Calculated properties

rev-vdW-DF2 run on cyclo[C(CH3)N(CH3)SiHN(CH3)] adsorbed on Co(0001) finished: length of the Si–H bond in the adsorbed state = 1.51 Å
rev-vdW-DF2 run on adsorbed SiH4 on Si-terminated CoSi2(111) (remark: an adsorbed state has a lower form, perhaps behind a barrier) finished: length of the Si–H bond in the adsorbed state = 1.49 Å